{"formula": "monoclinic HfO2", "sg": "P21/c", "case": "Lu on Hf's site next to interstitial Li, charge +1, spin 1/2, about C1 symmetry, nucleus: O with 2 Hf at 2.14 to 2.16 Å and 1 Lu at 2.31 Å, with the most spin", "xc": "HSE", "isotropic hyperfine interaction with the oxygen-17 nucleus [MHz]": -44.3, "anisotropic ¹⁷O hyperfine coupling constant b (A∥ = a + 2b) [MHz]": -118, "e²qQ/h for ¹⁷O [MHz]": -14.1, "asymmetry parameter η": 0.28, "net spin within the atom's Voronoi cell [electrons]": 0.786, "PAW-sphere s spin population of the atom [electrons]": 0.011}